Calculated properties

formula  system  functional  remark  energy relative to the polar form [meV per 8-atom cell]
single-layer NbOI₂ with the NbOI₂ structure  at +2% strain along the halogen-bridged axis with the other axis held, in a form with no polar shift, on the polar form's lattice  r2SCAN  not checked against measurements  43.66
monolayer of NbOCl₂ isostructural with NbOI₂  at -2% biaxial strain, in a form with no polar shift, on the polar form's lattice  PBEsol  not checked against measurements; it has no polar well  0.0